Compound & Symmetry & Method & E$_{form}$ [eV atom⁻¹] \\
\hline
Sr$_2$Pd$_3$Zn$_4$Ga & P$\bar{4}$m2 & r2SCAN meta-GGA & -0.5 \\
Ce2Pd4In5 & P21/m & r2SCAN meta-GGA & -0.7 \\
Mn$_2$SnS$_4$ & Fd$\bar{3}$m & r2SCAN meta-GGA & -0.8 \\
Sc$_6$GeSe$_2$S$_3$ & C2/m & r2SCAN meta-GGA & -1.8 \\
Tc$_2$SeS$_3$ & P$\bar{1}$ & r2SCAN+rVV10 & -0.7 \\
Li$_3$DyBi$_2$S$_6$ & C2/m & r2SCAN meta-GGA & -1.3 \\
Ti$_2$VO$_3$(PO$_4$) & P1 & r2SCAN+U & -2.8 \\
LiMnP$_3$O$_9$ & P2$_1$2$_1$2$_1$ & r2SCAN+U & -2.5 \\
CaMn$_2$Bi$_2$ & P$\bar{3}$m1 & r2SCAN+rVV10 & -0.4 \\
Ca$_2$PtZn & P2$_1$/m & r2SCAN meta-GGA & -0.7 \\
CsRh$_2$As$_2$ & I4/mmm & r2SCAN meta-GGA & -0.7 \\
Mg2Cu2AgZn5 & P4/mbm & r2SCAN meta-GGA & -0.1 \\
ZrGa & I4$_1$/amd & r2SCAN meta-GGA & -0.7 \\
La$_3$MgIn$_2$ & P4/mmm & r2SCAN meta-GGA & -0.5 \\
Zr3NbMn8 & Cm & r2SCAN meta-GGA & -0.1 \\
Hf$_3$SnB & Cmcm & r2SCAN meta-GGA & -0.6 \\
CeAcB$_{12}$ & P4/mmm & r2SCAN meta-GGA & -0.6 \\
Rb$_4$U$_3$NpO$_{12}$ & Im$\bar{3}$m & r2SCAN+U & -3.1 \\
AgIn$_5$ & Cmmm & r2SCAN meta-GGA & 0.0 \\
Tl$_3$Ce$_2$MnS$_6$ & C2/m & r2SCAN+rVV10 & -1.4 \\
Ba2CeCu2S5 & C2/m & r2SCAN meta-GGA & -1.8 \\
CaAuBi & F-43m & r2SCAN+rVV10 & -0.8 \\
LaCu4As2 & P42/mnm & r2SCAN meta-GGA & -0.5 \\
Ba$_2$Mg$_4$Ge$_3$Bi & P$\bar{4}$m2 & r2SCAN meta-GGA & -0.5 \\
NiIr$_2$Cu & C2/m & r2SCAN meta-GGA & 0.1 \\
Cs$_2$Sb$_4$O$_{11}$ & C2/m & r2SCAN meta-GGA & -1.7 \\
Zn$_3$SnS$_2$F$_6$ & P$\bar{3}$m1 & r2SCAN meta-GGA & -2.0 \\
Fe$_2$CoRuSb$_8$ & P2/m & r2SCAN meta-GGA & 0.0 \\
La$_2$Rh$_6$As$_3$ & P$\bar{6}$2m & r2SCAN meta-GGA & -0.8 \\
C$_{10}$H$_7$NO$_2$ & P$\bar{1}$ & r2SCAN+rVV10 & -0.1 \\
Rb$_2$LiCu$_3$F$_{12}$ & R$\bar{3}$m & r2SCAN meta-GGA & -2.2 \\
SrIrB & Cmce & r2SCAN meta-GGA & -0.6 \\